| Compound | System | Theory | Remark | Lower limit of log₁₀[r_uptake(H-terminated Si)/r_uptake(SiO2)] at 350 °C | High end of the range of log10(rate of uptake on Si with H termination / rate on SiO2) at 350 °C |
|---|---|---|---|---|---|
| H-passivated Si(100)-2×1 surface (one H per dimer atom) relative to amorphous SiO2 with 4.1 OH groups per nm² | initial uptake of tricarbonyl(trimethylenemethane)ruthenium with no inhibitor, precursor at 10 Pa | transition-state theory on optB88-vdW//r2SCAN+rVV10 (no better than guessing on published processes) | r2SCAN+rVV10 missed its lab check on sticking probabilities; first steps on ideal surfaces, not a film's selectivity; one patch of a glass that a learned potential made; the limits are for a further step that takes 1 s or no time; the reference surface relaxed to a lower form; the slab has a lower form; this approach missed its lab check on selectivity; uptake on H-terminated Si is rough | -7.3 | -3.4 |